r²SCAN gives substitutional platinum on the silicon site in low cristobalite (silicon(IV) oxide) (1/8 substitution) a total spin magnetic moment of the cell of 2 μ_B and a largest single-site spin moment (m_max) of 0.810 μ_B. r²SCAN gives substitutional palladium on the copper site (site 1 of 4) in PtAg3Cu4 in Pmm2 (12.5% Pd doping) a density of states within about 0.4 eV of the Fermi energy of 0.309 states/eV per atom.